First-principles data

Crystal & Symmetry & Functional & Remark & Energy of mixing from Mg3B2O6 and Be3B2O6 in the Pnnm structure [meV/atom] \\
\hline
B2 Be2 Mg1 O6 & Pnnm & PW91 & doubtful: it includes the strain energy of another functional's geometry & 90.72 \\